ordered GaP0.25As0.75 (R3m, no. 160), point defect Si_{Ga} (site 4 of 4), under -0.5% of biaxial strain in the (0001) plane ({111} on the underlying cubic axes), 1 in 16 / DFT (PBE) / lattice constant a 4.001 Å / lattice constant c 39.53 Å / mean distance from the doped site to its 4 nearest neighbours 2.394 Å / change in volume per atom 0.243 %
Hf5C2N3 (R-3m, no. 166) / DFT (PBE) / lattice constant a 3.243 Å / lattice constant c 39.65 Å
NiCuAl (Imm2) / DFT (PBE) / lattice constant a 2.760 Å / lattice constant b 3.271 Å / lattice constant c 8.102 Å / density 6.774 g/cm³ / mean distance to the nearest neighbour 2.507 Å / shortest distance between two atoms 2.487 Å
gallium phosphide, (110)-cut slab, about 12 Å thick / DFT (PBE) / lattice constant a 3.892 Å / lattice constant b 5.504 Å / mean distance to the nearest neighbour 2.362 Å / height between the outermost atoms 10.15 Å
In2YAlN4 (P3m1) / DFT (PBEsol) / lattice constant a 3.487 Å / lattice constant c 11.21 Å / density 5.645 g/cm³ / mean distance to the nearest neighbour 2.068 Å / mean distance from Al to its 4 nearest neighbours 2.027 Å
CuGaPCl (I212121, no. 24), point defect Zn_{Cu}, 12.5% Zn / DFT (PBEsol) / lattice constant a 5.506 Å / lattice constant b 5.615 Å / lattice constant c 10.57 Å / mean distance from the doped site to its 2 nearest neighbours 2.295 Å / change in volume per atom 1.130 %
ordered AlAs0.5Sb0.5 (Pmm2, no. 25) / DFT (PBEsol) / lattice constant a 4.191 Å / lattice constant b 12.63 Å / lattice constant c 5.887 Å / density 4.008 g/cm³ / mean distance to the nearest neighbour 2.526 Å / mean distance from As to its 4 nearest neighbours 2.495 Å
GeSi2 (P-3m1, no. 164), under +1% of biaxial strain in the (0001) plane ({111} on the underlying cubic axes) / DFT (PBEsol) / lattice constant a 3.934 Å / lattice constant c 9.474 Å
CrSi2-type tantalum digermanide / DFT (r2SCAN) / lattice constant a 4.972 Å / lattice constant c 6.742 Å / density 11.26 g/cm³ / mean distance to the nearest neighbour 2.660 Å / mean distance from Ta to its 10 nearest neighbours 2.792 Å; vs measured: a = 4.95, c = 6.74 Å (hexagonal), density 11.392 g/cm³ (CrSi2 type, X-ray density)
FeSi-type ruthenium monosilicide (P213, no. 198), point defect Ge_{Si}, 1 in 16 / DFT (PBEsol) / lattice constant a 4.698 Å / mean distance from the doped site to its 13 nearest neighbours 2.726 Å / change in volume per atom 0.624 %
2H-copper gallium oxide (P63/mmc, no. 194), under -1% of biaxial strain in the (0001) plane / DFT (PBE) / lattice constant a 2.991 Å / lattice constant c 11.59 Å
VMnB (Fmmm, no. 69) / DFT (PBEsol) / lattice constant a 4.289 Å / lattice constant b 7.113 Å / lattice constant c 7.343 Å / density 6.920 g/cm³ / mean distance to the nearest neighbour 2.172 Å / mean distance from V to its 15 nearest neighbours 2.523 Å